wurtzite-type ZnO containing Ga at 12.5% of cation sites and charge-balancing cation vacancies at 6.25% of cation sites, stress-free, one quasi-random Zn39Ga6O48 cell, uniform polarization reversal through the layered hexagonal structure by DFT-LDA => Ps along c (ΔP/2) 82.9 μC cm⁻²